Simulation summary

crystal, symmetry, system, method, remark, result
densified amorphous SiO2, -, "one triplet O2 molecule, at one cell's lowest site, centred 2.8 Å from the nearest atom of the undisturbed glass, closest contact O to O 2.69 Å", r2SCAN+rVV10, not checked against measurements; the glass is a bond-switching model; the search can miss sites where the gas takes an electron or reacts, E(host + dissolved gas) − E(host) − E(free gas) -0.12 eV; solution-energy zero-point correction ΔE_ZPE 0.04 eV
TaB₂ (tantalum diboride), "P6/mmm, no. 191", substitutional Co impurity at the Ta site (Co_Ta), optB86b-vdW on r2SCAN geometries, not checked against measurements, solution energy of Co relative to bulk Co and bulk Ta 1.02 eV